Formula  Symmetry  Method  Result
C16H20F12O4  P-1  r²SCAN+rVV10  conduction-band density-of-states effective mass 2.8 m_0; effective density of states in the conduction band at 300 K 1.2e+20 per cm³; energy offset of the second conduction band from the first 0.20 eV; m_h* 32 m_0; hole DOS mass m_dh 13 m_0; effective density of states in the valence band at 300 K 1.2e+21 per cm³
CuMgF5  #14  r²SCAN  principal component of the electric field gradient at the copper site 5.09 ×10²¹ V/m²; (V_xx − V_yy)/V_zz at the Cu site 0.18; unsigned quadrupole coupling constant (QCC) of Cu 27.1 MHz; highest Cu NQR frequency 13.6 MHz; principal component of the electric field gradient at the magnesium site -2.05 ×10²¹ V/m²; (V_xx − V_yy)/V_zz at the Mg site 0.64